At the PBEsol on HSE06 geometries level, a vacancy of Ge in diamond-cubic Ge in Fd-3m (at the measured lattice, charge -3, spin 1/2, about C1 symmetry, nucleus: Ge with 4 Ge at 2.46 to 2.52 Å, 5.63 Å from the atom with the most spin) (remark: probably depends on the cell's size; sensitive to the k-mesh; the isotropic part lacks core polarization) shows an isotropic ⁷³Ge hyperfine coupling a of -5.50 MHz and an axial ⁷³Ge hyperfine coupling b (A∥ = a + 2b) of -0.88 MHz. According to r2SCAN on HSE06 geometries, a silicon–germanium divacancy (V_Si–V_Ge) in zinc blende SiGe (an ordered alloy, charge -2, spin 1, about Cs symmetry, nucleus: Ge with 3 Si at 2.41 to 2.44 Å, 3.41 Å from the atom with the most spin) (remark: the isotropic part lacks core polarization) has an isotropic ⁷³Ge hyperfine coupling a of -105 MHz and an axial ⁷³Ge hyperfine coupling b (A∥ = a + 2b) of -4.83 MHz. According to PBEsol on HSE06 geometries, the germanium vacancy (V_Ge) in tetragonal germanium dioxide (charge -1, spin 1/2, about Cs symmetry, nucleus: Ge with 6 O at 1.73 to 2.03 Å, 2.86 Å from the atom with the most spin) (remark: the state is in doubt; the isotropic part lacks core polarization) has an isotropic ⁷³Ge hyperfine coupling a of 5.07 MHz and an axial ⁷³Ge hyperfine coupling b (A∥ = a + 2b) of 0.14 MHz.